Simulation summary

crystal	space group	theory	result
SrNi3Ge2	P63/mmc	r2SCAN+rVV10	majority-minus-minority spin polarisation of the current 0.0 %; √⟨v_F²⟩ 5.87 10⁵ m/s; minimum plasma energy ħω_p over all directions 1.18 eV; ρ0λ 13.1 10⁻¹⁶ Ω m²; (ρλ)_min (best transport axis) 9.0 10⁻¹⁶ Ω m²; worst-axis ρλ product 128.4 10⁻¹⁶ Ω m²
tetragonal BeInAlTe4	I-4	r2SCAN+rVV10	density 5.19 g cm⁻³; formation energy ΔEcp relative to the most competing phases -3 meV atom⁻¹; cohesive energy (E_coh) 3.38 eV per atom